r2SCAN predicts that K3PaV2S6 (potassium protactinium vanadium sulfide) in C2/m has a net magnetic moment of 0.00 μB per atom.

r²SCAN+U predicts that Sr2CeUO6 (strontium cerium uranium oxide) in P21/c has a net magnetic moment of 0.00 μB per atom.

r²SCAN+U predicts that CsMnO2 (cesium manganese oxide) in C2/c has a net magnetic moment of 0.00 μB per atom.

r²SCAN+U gives Ti3NbO8 (titanium niobium oxide) in P2/m a net magnetic moment of 0.04 μB per atom.

r²SCAN+U predicts that RbCeCu2F8 (rubidium cerium copper fluoride) in I422 has a net magnetic moment of 0.08 μB per atom.

r²SCAN+U predicts that MnMgLa2Sr2O8 in Pmm2 has a net magnetic moment of 0.00 μB per atom.

r2SCAN gives intermetallic Cr2Rh9Pd in P4/mmm a net magnetic moment of 0.19 μB per atom.

r²SCAN+rVV10 predicts that KTl2UTe4 (potassium thallium uranium telluride) in P2/m has a net magnetic moment of 0.23 μB per atom.

r2SCAN gives Sn3Pt2PdYbLa2 in Amm2 a net magnetic moment of 0.00 μB per atom.

r²SCAN+U+rVV10 gives KNaCo2Br8 (potassium sodium cobalt bromide) in P1 a net magnetic moment of 0.00 μB per atom.

r2SCAN gives ScCrMnC2 (scandium chromium manganese carbide) in C2/m a net magnetic moment of 0.00 μB per atom.

r2SCAN gives Sc3GeN in P4/mbm a net magnetic moment of 0.16 μB per atom.

r2SCAN gives intermetallic CrAu5 in Cmmm a net magnetic moment of 0.00 μB per atom.

r2SCAN predicts that NbCo9Al2 in P4/mmm has a net magnetic moment of 1.16 μB per atom.

r²SCAN+U gives MnNb3P6O24 in P1 a net magnetic moment of 0.12 μB per atom.

r²SCAN+U gives FeSrO2I in C2/m a net magnetic moment of 0.00 μB per atom.